Computed values

Q: What does r2SCAN meta-GGA give for a (001)-oriented surface of magnesium zinc sulfide (MgZnS<sub>2</sub>) (Pnma) (13.7 Å thick film)?
A: The ionization potential (IP) is 5.93 eV.

Task: estimate the optB88-vdW result for a (11-20) film of Y2CF2 (about 7 Å thick (on the ordered crystal's own axes)).
Answer: ionization potential (IP) 3.32 eV

Q: What does r2SCAN meta-GGA give for an YAsSe(010) slab (Pnma) (3.9 Å thick film)?
A: The ionization potential (IP) is 5.27 eV.

Q: What does r2SCAN+D4 give for a nanosheet of SrH<sub>2</sub>S<sub>2</sub> (P-3m1) (4 monolayers)?
A: The ionization potential (IP) is 5.46 eV.

Q: What does GGA-PBEsol give for the (100) surface of GaAl4N5 (I-4) (10.4 Å film)?
A: The ionization potential (IP) is 5.74 eV.

Task: estimate the GGA-PBEsol result for the (110) surface of PdSeI2 (P-1) (10.7 Å film).
Answer: ionization potential (IP) 5.72 eV

Q: What does HSE06+D3 give for a nanosheet of magnesium lead iodide (MgPb<sub>2</sub>I<sub>6</sub>) (C2/m) (3 monolayers)?
A: The ionization potential (IP) is 6.61 eV.

Task: estimate the r2SCAN meta-GGA result for a (100)-oriented surface of magnesium cadmium zinc oxide (MgCdZn<sub>4</sub>O<sub>6</sub>) (C2/m) (6.5 Å thick film).
Answer: ionization potential (IP) 5.55 eV

Q: What does GGA-PBEsol give for the (010) surface of CsHg2InSe4 (I222) (12.6 Å film)?
A: The ionization potential (IP) is 5.70 eV.

Q: What does HISS give for a sheet of Pd2GeO6?
A: The ionization potential (IP) is 10.13 eV.

Q: What does r2SCAN+D3(BJ)-ATM give for a nanosheet of copper tin chloride (Cu<sub>2</sub>SnCl<sub>6</sub>)?
A: The ionization potential (IP) is 6.01 eV.

Q: What does GGA-PBEsol give for the (001) surface of SrAg2Te2 (C2/c) (6.8 Å film)?
A: The ionization potential (IP) is 4.68 eV.

Task: estimate the SG4 result for a Ga<sub>4</sub>InP<sub>2</sub>Sb<sub>3</sub>(11-20) slab (R3m) (8.4 Å thick film).
Answer: ionization potential (IP) 4.68 eV

Q: What does GGA-PBEsol give for a (100)-oriented surface of cadmium mercury telluride (Cd<sub>3</sub>Hg<sub>2</sub>Te<sub>5</sub>) (Imm2) (9.2 Å thick film)?
A: The ionization potential (IP) is 5.11 eV.

Task: estimate the r2SCAN+rVV10 result for a sheet of ScBiSb2Se6 (remark: doubtful).
Answer: ionization potential (IP) 5.55 eV

Q: What does rVV10 give for a sheet of HfPt2Se3Te3 (Cm) (2 layers)?
A: The ionization potential (IP) is 4.79 eV.

Q: What does r2SCAN+rVV10 give for a nanosheet of zirconium disulfide?
A: The ionization potential (IP) is 6.80 eV.

Task: estimate the r2SCAN meta-GGA result for a calcium zirconate(010) slab (Cmcm) (10.3 Å thick film).
Answer: ionization potential (IP) 3.26 eV

Q: What does HSE06 hybrid DFT give for a (0001)-oriented surface of Cs-Na-Bi compound CsNa<sub>2</sub>Bi (P-3m1) (11.4 Å thick film)?
A: The ionization potential (IP) is 1.58 eV.

Q: What does r2SCAN+D3(BJ) give for a (110)-oriented surface of barium tin oxide (BaSn<sub>2</sub>O<sub>3</sub>) (C2/c) (5.0 Å thick film)?
A: The ionization potential (IP) is 4.86 eV.

Task: estimate the r2SCAN+SOC result for a Ga<sub>3</sub>B<sub>2</sub>P<sub>3</sub>Sb<sub>2</sub>(11-20) slab (R3m) (7.5 Å thick film).
Answer: ionization potential (IP) 5.03 eV

Q: What does vdW-DF3-opt1 give for a Zn<sub>2</sub>HgS<sub>2</sub>Se(11-20) slab (R3m) (9.8 Å thick film)?
A: The ionization potential (IP) is 5.64 eV.

Task: estimate the PBEsol+D3 result for a (010)-oriented surface of barium bismuth oxide (Ba<sub>5</sub>Bi<sub>2</sub>O<sub>2</sub>) (C2/m) (5.5 Å thick film).
Answer: ionization potential (IP) 1.12 eV

Q: What does BEEF-vdW give for a Zn<sub>2</sub>Pb<sub>3</sub>S<sub>2</sub>Te<sub>3</sub>(010) slab (Cm) (8.2 Å thick film)?
A: The ionization potential (IP) is 5.05 eV.

Q: What does HSE03 give for a nanosheet of Sn<sub>2</sub>S<sub>3</sub>Te (C2/m) (layer count 1)?
A: The ionization potential (IP) is 6.31 eV.

Q: What does GAM give for a (010)-oriented surface of rubidium lithium cadmium oxide (RbLiCd<sub>3</sub>O<sub>4</sub>) (Cm) (7.3 Å thick film)?
A: The ionization potential (IP) is 4.65 eV.

Q: What does r2SCAN+rVV10 give for the (11-20) surface of CsCrSe2 (R-3m) (9.6 Å film)?
A: The ionization potential (IP) is 3.35 eV.

Q: What does rVV10 give for a nanosheet of tin tungsten molybdenum sulfide (Sn<sub>2</sub>WMo<sub>2</sub>S<sub>10</sub>) (Cm) (2 monolayers)?
A: The ionization potential (IP) is 6.09 eV.

Q: What does GGA-PBEsol give for a fergusonite gadolinium tantalate(010) slab (C2/c) (11.0 Å thick film)?
A: The ionization potential (IP) is 7.02 eV.

Q: What does HSEsol give for a SiGe(100) slab (Fmmm) (slab thickness 13.7 Å, H-passivated)?
A: The ionization potential (IP) is 4.71 eV.

Task: estimate the GGA-PBEsol result for a nanosheet of Sn<sub>2</sub>ZrS<sub>2</sub>Se<sub>4</sub> (remark: doubtful).
Answer: ionization potential (IP) 5.93 eV

Q: What does r2SCAN+rVV10 give for an Y<sub>2</sub>SSeH<sub>2</sub>(11-20) slab (P-3m1) (3.8 Å thick film)?
A: The ionization potential (IP) is 5.98 eV.